Simulation summary

We ran RPBE on the (111) surface plane of fluorite-type purple plague and found that its H₂O adsorption energy (RPBE) is -0.52 eV. We ran RPBE on the (0001) surface plane of CsTi₂TaS₆ [P6₃/mcm] and found that its H₂O adsorption energy (RPBE) is -0.55 eV.